- La-Ag-Au-Ga compound La₂Ag₃AuGa₄ (#115): DFT (r2SCAN) permittivity at 633 nm (ε1) -8.9, permittivity at 633 nm (ε2) 14
- BaRuPoO6 (P312): DFT (r2SCAN) energy above hull 18 meV/atom, cohesive energy 4.61 eV/atom, density 6.11 g/cm³, formation energy with spin-orbit coupling -1.477 eV/atom
- potassium thallium neptunium oxide (K₃TlNp₂O₉) (#164): r2SCAN shifted to the HSE06 gap onset of direct absorption at 1 per μm 3.94 eV, calculated onset above band gap 1.05 eV, onset of direct absorption at 10 per μm 4.23 eV, direct absorption at 589 nm 0.00 per μm, efficiency of an ideal solar cell 0.5 μm thick by direct absorption 0.1 %
- calcium nickel phosphide (Ca₃Ni₂P₃) (#63): DFT (r2SCAN) mean Bader basin volume (Ca) 13.4 Å³, mean Bader basin volume (Ni) 16.8 Å³, mean Bader basin volume (P) 24.8 Å³
- Mg-Rh-Pt compound Mg₅RhPt₆ (#71): DFT (r2SCAN) reflectance (450 nm) 59 %, reflectance (550 nm) 62 %, reflectance (633 nm) 65 %, reflectance (650 nm) 65 %
- K₂NaZnB₅O₁₀ (#15): r2SCAN shifted to the HSE06 gap onset of direct absorption at 1 per μm 6.18 eV, calculated onset above band gap 0.17 eV, onset of direct absorption at 10 per μm 8.32 eV, direct absorption at 589 nm 0.00 per μm, efficiency of an ideal solar cell 0.5 μm thick by direct absorption 0.0 %
- Cs-Na-Pd-Bi compound CsNaPdBi₂ (#63): r2SCAN+rVV10 shifted to the HSE06 gap calculated onset above band gap 0.41 eV, onset of direct absorption at 10 per μm 1.24 eV, direct absorption at 589 nm 48 per μm, efficiency of an ideal solar cell 0.5 μm thick by direct absorption 16.7 %
- holmium copper oxide (Ho₂Cu₂O₅) (#33): DFT (r2SCAN) bulk modulus 136 GPa